## InGeTe (R-3m, no. 166), temperature: 600, doping: 20
scattering in proportion to the density of states in r²SCAN with spin-orbit coupling results
Seebeck coefficient at 600 K and an electron concentration of 10²⁰ cm⁻³ with a scattering rate proportional to the density of states: -25 μV/K
p-type Seebeck coefficient S (10²⁰ cm⁻³, 600 K, DOS-proportional scattering): 9 μV/K

## ZrCl3 (C2/m, no. 12), temperature: 600, bands: hse06, doping: 20
Boltzmann transport with scattering in proportion to the density of states (r²SCAN's bands fitted to HSE06's, with spin-orbit coupling) results
Seebeck coefficient at 600 K and an electron concentration of 10²⁰ cm⁻³ with a scattering rate proportional to the density of states: -297 μV/K
p-type Seebeck coefficient S (10²⁰ cm⁻³, 600 K, DOS-proportional scattering): 282 μV/K

## 2H-SnS2 (P-3m1), temperature: 600, doping: 20
scattering in proportion to the density of states in r²SCAN with spin-orbit coupling results
Seebeck coefficient at 600 K and an electron concentration of 10²⁰ cm⁻³ with a scattering rate proportional to the density of states: -248 μV/K
p-type Seebeck coefficient S (10²⁰ cm⁻³, 600 K, DOS-proportional scattering): 376 μV/K

## SrMgSbH (P3m1, no. 156), temperature: 600, doping: 20
scattering in proportion to the density of states in r²SCAN with spin-orbit coupling results
Seebeck coefficient at 600 K and an electron concentration of 10²⁰ cm⁻³ with a scattering rate proportional to the density of states: -161 μV/K
p-type Seebeck coefficient S (10²⁰ cm⁻³, 600 K, DOS-proportional scattering): 85 μV/K

## BiTeI (Pnma, no. 62), temperature: 600, bands: hse06, doping: 20
Boltzmann transport with scattering in proportion to the density of states (r²SCAN's bands fitted to HSE06's, with spin-orbit coupling) results
Seebeck coefficient at 600 K and an electron concentration of 10²⁰ cm⁻³ with a scattering rate proportional to the density of states: -147 μV/K
p-type Seebeck coefficient S (10²⁰ cm⁻³, 600 K, DOS-proportional scattering): 183 μV/K

## Li4CaAs2 (P63/mmc, no. 194), temperature: 600, doping: 20
scattering in proportion to the density of states in r²SCAN with spin-orbit coupling results
Seebeck coefficient at 600 K and an electron concentration of 10²⁰ cm⁻³ with a scattering rate proportional to the density of states: -220 μV/K
p-type Seebeck coefficient S (10²⁰ cm⁻³, 600 K, DOS-proportional scattering): 85 μV/K

## Sr2PtH4 (I4/mmm, no. 139)
Boltzmann transport with scattering in proportion to the density of states (r²SCAN's bands fitted to HSE06's, with spin-orbit coupling) results
Seebeck coefficient at 600 K and an electron concentration of 10²⁰ cm⁻³ with a scattering rate proportional to the density of states: -286 μV/K
p-type Seebeck coefficient S (10²⁰ cm⁻³, 600 K, DOS-proportional scattering): 159 μV/K

## LuCuTe2 (Pnma), temperature: 600, bands: hse06, doping: 20
Boltzmann transport with scattering in proportion to the density of states (r²SCAN's bands fitted to HSE06's, with spin-orbit coupling) results
Seebeck coefficient at 600 K and an electron concentration of 10²⁰ cm⁻³ with a scattering rate proportional to the density of states: -154 μV/K
p-type Seebeck coefficient S (10²⁰ cm⁻³, 600 K, DOS-proportional scattering): 71 μV/K

## 1T-SnSe2 (P-3m1, no. 164)
scattering in proportion to the density of states in r²SCAN with spin-orbit coupling results
Seebeck coefficient at 600 K and an electron concentration of 10²⁰ cm⁻³ with a scattering rate proportional to the density of states: -185 μV/K
p-type Seebeck coefficient S (10²⁰ cm⁻³, 600 K, DOS-proportional scattering): 282 μV/K

## Li4SrBi2 (P63/mmc, no. 194), temperature: 600, bands: hse06, doping: 20
Boltzmann transport with scattering in proportion to the density of states (r²SCAN's bands fitted to HSE06's, with spin-orbit coupling) results
Seebeck coefficient at 600 K and an electron concentration of 10²⁰ cm⁻³ with a scattering rate proportional to the density of states: -208 μV/K
p-type Seebeck coefficient S (10²⁰ cm⁻³, 600 K, DOS-proportional scattering): 35 μV/K

## CsPbSb (Cmc21), temperature: 600, doping: 20
scattering in proportion to the density of states in r²SCAN with spin-orbit coupling results
Seebeck coefficient at 600 K and an electron concentration of 10²⁰ cm⁻³ with a scattering rate proportional to the density of states: -175 μV/K
p-type Seebeck coefficient S (10²⁰ cm⁻³, 600 K, DOS-proportional scattering): 117 μV/K

## Ge2TeBr2 (R-3m, no. 166), temperature: 600, doping: 20
scattering in proportion to the density of states in r²SCAN with spin-orbit coupling results
Seebeck coefficient at 600 K and an electron concentration of 10²⁰ cm⁻³ with a scattering rate proportional to the density of states: -149 μV/K
p-type Seebeck coefficient S (10²⁰ cm⁻³, 600 K, DOS-proportional scattering): 103 μV/K

## Li4BaSb2 (P63/mmc, no. 194), temperature: 600, bands: hse06, doping: 20
Boltzmann transport with scattering in proportion to the density of states (r²SCAN's bands fitted to HSE06's, with spin-orbit coupling) results
Seebeck coefficient at 600 K and an electron concentration of 10²⁰ cm⁻³ with a scattering rate proportional to the density of states: -180 μV/K
p-type Seebeck coefficient S (10²⁰ cm⁻³, 600 K, DOS-proportional scattering): 74 μV/K

## PbTe (P63/mmc, no. 194), temperature: 600, bands: hse06, doping: 20
Boltzmann transport with scattering in proportion to the density of states (r²SCAN's bands fitted to HSE06's, with spin-orbit coupling) results
Seebeck coefficient at 600 K and an electron concentration of 10²⁰ cm⁻³ with a scattering rate proportional to the density of states: -2 μV/K
p-type Seebeck coefficient S (10²⁰ cm⁻³, 600 K, DOS-proportional scattering): -53 μV/K

## KAuTe (Cmcm), temperature: 600, doping: 20
scattering in proportion to the density of states in r²SCAN results
Seebeck coefficient at 600 K and an electron concentration of 10²⁰ cm⁻³ with a scattering rate proportional to the density of states: -90 μV/K
p-type Seebeck coefficient S (10²⁰ cm⁻³, 600 K, DOS-proportional scattering): 190 μV/K